tungsten triselenide (WSe<sub>3</sub>) (space group P4/ncc) / TPSS (remark: doubtful: it includes the strain energy of another functional's geometry) / ΔE relative to P-421m -98.65 meV atom⁻¹